Computed values

Crystal	Case	Method	Remark	Result
Ni(cyclo[C(CHCH3)CHCHCHCH]) adsorbed on Ni/Si-terminated NiSi(111)	-	RPBE//rev-vdW-DF2	the same calculation in rev-vdW-DF2 missed its lab check	formation energy with Ni(s), CH4(g) and H2(g) as reference states 6.96 eV
one hydrogen atom at an oxygen vacancy site in a-InGaZnO4 (cooling rate of 270 K/ps)	mean over sites, EF = Ec, versus ½O2 and ½H2	HSE06	a learned potential made the glass; not checked against measurements	formation energy at charge +1 3.13 eV
CN* on Rh(111)	-	RPBE//rev-vdW-DF2	the same calculation in rev-vdW-DF2 missed its lab check	formation energy E_f with respect to gaseous CH4, NH3 and H2 2.83 eV
missing O atom near the interface of amorphous HfO2 with amorphous InGa3Zn2O8	a-InGa3Zn2O8 side, 4.1 Å from interface 1, local coordination 1 Ga + 2 In, Fermi level at the valence band maximum of a-InGa3Zn2O8, O2 molecule reference	HSE06	one site in one model; a nearby site is lower; a lower structure may be missing; not checked against measurements	formation energy of the defect with charge q = +2 -2.45 eV
CHCHCCCHCHCC adsorbed on Al/Ir-terminated IrAl(110)	-	RPBE//rev-vdW-DF2	the same calculation in rev-vdW-DF2 missed its lab check	formation energy referenced to gas-phase CH4 and H2 12.57 eV
interstitial chlorine in amorphous indium gallium zinc oxide (In:Ga:Zn = 4:1:1)	at a site where it rests at charge -1 as a chloride ion, with Cl bonded to In at 2.61 Å, In at 2.65 Å, In at 2.91 Å, In at 2.92 Å, Fermi level at the conduction band minimum, against ½Cl2	HSE06 (relaxed in HSE06)	a learned potential made the glass; not checked against measurements; one site in one model; includes a lasting rearrangement of the glass	formation energy at charge -1 -0.11 eV
OH on F/Mo(110) at an F precoverage of 10.7 atoms/nm²	supercell area of 1.12 nm²	RPBE//rev-vdW-DF2	the same calculation in rev-vdW-DF2 missed its lab check on clean surfaces; the layer has a lower arrangement that the search missed	formation energy referenced to gas-phase H2O and H2 -0.78 eV; change in adsorption energy relative to the clean surface (positive = weaker binding) 0.10 eV
peroxide defect (q = +2) formed by hole self-trapping in amorphous In-Ga oxide with In:Ga = 3:1	on atoms within a few Å of an O site at the VBM, initial O–In bond lengths 2.05, 2.14 and 2.19 Å, EF at the CBM, relative to the pristine film	DD-PBE0	a learned potential made the glass; not checked against measurements, and a related check on crystals missed; one site in one model	formation energy at charge +2 2.75 eV
SiIN(CH3)2 surface species on a NbSi2(10-12) slab with silicon termination	-	r2SCAN+rVV10//rev-vdW-DF2	the same calculation in rev-vdW-DF2 missed its lab check	formation energy referenced to gas-phase CH4, NH3, SiH4, HI and H2 -0.65 eV
interstitial H near the interface of amorphous HfO2 on amorphous In3GaZn2O8	3.0 Å into the amorphous In3GaZn2O8 from interface 1, bonded to 1 O at charge +1, bonded to 1 Hf + 1 Zn at charge -1, Fermi level at the VBM of amorphous In3GaZn2O8, against H2 molecules	HISS	one site in one model; its depth differs with its charge; not checked against measurements	formation energy of the defect with charge q = -1 4.02 eV
NiCp adsorbed on Al/Ni-terminated NiAl(110)	-	optB88-vdW//rev-vdW-DF2	the same calculation in rev-vdW-DF2 missed its lab check	formation energy with Ni(s), CH4(g) and H2(g) as reference states 4.93 eV
adsorbed NH on Al-terminated θ-CuAl2(001)	-	r2SCAN+rVV10//rev-vdW-DF2	the same calculation in rev-vdW-DF2 missed its lab check	formation energy referenced to gas-phase NH3 and H2 -1.43 eV
RuCl2(CO) surface species on a RuAl(100) slab with aluminum termination	-	r2SCAN+rVV10//rev-vdW-DF2	the same calculation in rev-vdW-DF2 missed its lab check	formation energy relative to Ru(s), CH4(g), H2O(g), HCl(g) and H2(g) -1.34 eV
SiCl adsorbed at the Si-terminated (011) face of MnP-structured RhSi, with axes b < a < c	-	r2SCAN+rVV10//rev-vdW-DF2	the same calculation in rev-vdW-DF2 missed its lab check	formation energy E_f with respect to gaseous SiH4, HCl and H2 -1.57 eV
chlorine incorporated in place of oxygen in an amorphous oxide of In, Ga and Zn in the atomic ratio 5:1:6	on a threefold O site with Zn (1.90, 1.93 Å) and In (2.09 Å) neighbors in the defect-free host, Fermi energy at the conduction band edge, with respect to ½Cl2 and ½O2	HSE06 (relaxed in HSE06)	a learned potential made the glass; not checked against measurements; one site in one model; the ion has left its site, so it's more like an interstitial near a neutral vacancy; includes a lasting rearrangement of the glass	formation energy at charge -1 3.29 eV
an O vacancy near the interface of Si4O5N2 on Si(001)	4.8 Å into the amorphous Si4O5N2 from interface 2, at a site bonded to 2 Si, Fermi level at the VBM of Si, against O2 molecules	HSE06	one site in one model; probably a metastable form; not checked against measurements	formation energy of the defect with charge q = +1 7.16 eV
CH3CCCCH2 adsorbed on Al/Rh-terminated RhAl(110)	-	RPBE//rev-vdW-DF2	the same calculation in rev-vdW-DF2 missed its lab check	formation energy referenced to gas-phase CH4 and H2 7.27 eV
cyclo[CCHCHCHCHCH] on Si-terminated tetragonal MoSi2(112)	-	rev-vdW-DF2	this method missed its lab check	formation energy referenced to gas-phase CH4 and H2 5.70 eV
CH2CHC* on Co/Si-terminated CoSi(100) precovered with 9.4 SiCl/nm²	supercell area of 1.17 nm²	r2SCAN+rVV10//rev-vdW-DF2	the same calculation in rev-vdW-DF2 missed its lab check on clean surfaces; the layer rearranges into a higher form than its reference, and a lower one may exist; the slab's lower magnetic state isn't used	formation energy referenced to gas-phase CH4 and H2 6.85 eV; change in adsorption energy relative to the clean surface (positive = weaker binding) 3.35 eV
interstitial O in amorphous Ga-Zn oxide (Ga:Zn = 1:5)	mean over 3 sites with 4 Zn around the defect's anion, Fermi level at the conduction band minimum, against ½O2	HSE06	a learned potential made the glass; not checked against measurements, and a related check on crystals missed	formation energy at charge -2 -1.59 eV
CH2C(O)CHC(CH2)O* on Pt(111)	-	RPBE//rev-vdW-DF2	the same calculation in rev-vdW-DF2 missed its lab check	formation energy E_f with respect to gaseous CH4, H2O and H2 8.08 eV
SiH* on Ir(111)	-	rev-vdW-DF2	this method missed its lab check	formation energy referenced to gas-phase SiH4 and H2 -2.11 eV
vacant C site near the SiO2/4H-SiC interface, SiO2 on both polar faces	1.3 Å into the 4H-SiC from interface 1, the Si face, (0001), of 4H-SiC against SiO2, at a site bonded to 4 Si, Fermi level at the VBM of 4H-SiC, against graphite	HSE06	one site in one model; the defect moves or rebonds away from this site; not checked against measurements	formation energy of the defect with charge q = +2 1.53 eV; formation energy of the defect with charge q = +1 3.02 eV
Ru(acac)(CO)2 adsorbed on Ru(10-15)	acac: acetylacetonate	rev-vdW-DF2	this method missed its lab check; some starts fell apart, so it may be short-lived	ΔEf [Ru(s), CH4(g), H2O(g), H2(g) reference] 5.30 eV